Calculated properties

According to rev-vdW-DF2//r2SCAN+rVV10, the reaction F(g) → F(surface) on initially bare Ag(100), after adsorbing 6.0 F per nm² (1.33 nm² cell) (remark: r2SCAN+rVV10 missed its lab check) has an average ΔE of reaction over the coverage range from zero to the present coverage of -3.77 eV.
At the HSE06//r2SCAN+rVV10 level, the reaction H2O(g) → O(surface) + H2(g) on Ge(111) whose top Ge atoms each carry one Cl, after 14.4 O per nm² have adsorbed (in-plane supercell area: 1.25 nm2) (remark: r2SCAN+rVV10 missed its lab check on metals; a rebuilt layer, which a real surface needn't reach) shows an average ΔE of reaction over the coverage range from zero to the present coverage of 0.37 eV.
According to RPBE//r2SCAN+rVV10, the reaction H(g) → H(surface) on 4H-SiC(000-1), with one H on each top C atom, after adsorbing 8.1 H per nm² (0.98 nm² cell) (remark: r2SCAN+rVV10 missed its lab check on metals; a rebuilt layer, which a real surface needn't reach; on the hexagonally stacked one of this polytype's two terraces) has an average ΔE of reaction over the coverage range from zero to the present coverage of -2.06 eV.